Calculated properties

With r²SCAN ΔSCF on r²SCAN+rVV10 geometries, we obtain for a Br atom (bonded to Ti; accepting 2 H bonds from N; one of 4 alike) of intact adsorbed TiBr4 on β-Si3N4 (0001) facet functionalized with NH2 at 6.0/nm² and NH at 6.0/nm² (coverage 0.67 per nm²) (remark: not checked against measurements) a Br 3d5/2 initial-state shift vs. Ti-bound Br in TiBr4(g) of -2.05 eV.